O_{Se} in alpha-As2Se3 (4e position, CN = 2 (As), average neighbour distance 2.41 Å) was studied in DD-RSH-CAM (remark: this charge state isn't settled), where its shortest O–As bond length, q = 0 equals 1.78 Å, its Δr(O) from the lattice site, q = 0 equals 0.67 Å, its shortest O–As bond length, q = -2 equals 1.75 Å and its Δr(O) from the lattice site, q = -2 equals 0.74 Å.